DFT results

HSE06 at r2SCAN's lattice run on sapphire (Al2O3), point defect Al_i, charge +3, S6 symmetry finished: average Al–O bond length over 6 bonds to the defect Al = 1.857 Å